DFT results

Q: What does HSE06 give for tetragonal MnCoPd2Pt8 in #107 (remark: doubtful: it includes the strain energy of another functional's geometry)?
A: The enthalpy of formation is -0.3 eV per atom.

Q: What does PBEsol give for FeNi5 in Cmmm?
A: The net spin moment is 1.0 μ_B/atom.

Q: What does PBEsol give for tetragonal PbTaNO2 in #123?
A: The C13 is 115.4 GPa, the C33 is 400.6 GPa, the C44 is 95.56 GPa, the VRH Poisson's ratio is 0.276, the longitudinal sound speed in the polycrystalline material is 5.796 km/s and the speed of sound (shear waves, polycrystal) is 3.224 km/s.

Q: What does HSE06 give for tetragonal V2TaIr9 in #123?
A: The enthalpy of formation is -0.7 eV per atom.

Q: What does LDA give for monoclinic Pd2CrTe4 in #12 (↑↑↓↓ spin order)?
A: The net spin moment is 0.0 μ_B/atom.

Q: What does ωB97X give for triclinic ordered Li2BiAlSe1.5S2.5 in #1 (same cell size and shape as Li4Tl2Al2Se3S5)?
A: The calculated E_g^dir is 6.581 eV.

Task: estimate the r2SCAN+SOC result for AgRu2Al3In in Amm2 (+3.6% biaxial strain in the (001) plane, other dimensions held).
Answer: D(E) averaged from about 0.4 eV below to about 0.4 eV above E_F 0.403 states/eV per atom

Task: estimate the r²SCAN result for tetragonal NbSbO5 in #129.
Answer: crystal density 4.928 g/cm³, average nearest-neighbor distance ⟨d_NN⟩ 1.847 Å, unit-cell edge length a 7.045 Å, cell length c 4.001 Å and mean Sb-site bond distance (CN = 4) 1.867 Å

Task: estimate the MACE-MPA-0+D3(BJ) (machine-learned potential) result for rhombohedral ordered Cd0.2Hg0.4Zn0.4Te in #160.
Answer: softest optical mode frequency at q = 0 (negative if unstable) 17.37 cm-1

Q: What does PBEsol give for Ba2PtCoSb2 in P-6m2?
A: The C13 is 31.18 GPa, the C33 is 72.72 GPa, the C44 is 25.44 GPa, the maximum local spin moment is 1.359 μB, the VRH Poisson's ratio is 0.317 and the longitudinal sound speed in the polycrystalline material is 3.468 km/s.

Q: What does MACE-MPA-0 (machine-learned potential) give for tetragonal Ta4RhSi in #97?
A: The bulk modulus B is 259 GPa.

Task: estimate the PBEsol result for TiRhCoPb in F-43m (remark: not the ground state).
Answer: C12 170.4 GPa, C44 65.12 GPa, maximum local spin moment 1.290 μB, VRH Poisson's ratio 0.439, longitudinal sound speed in the polycrystalline material 4.209 km/s and speed of sound (shear waves, polycrystal) 1.385 km/s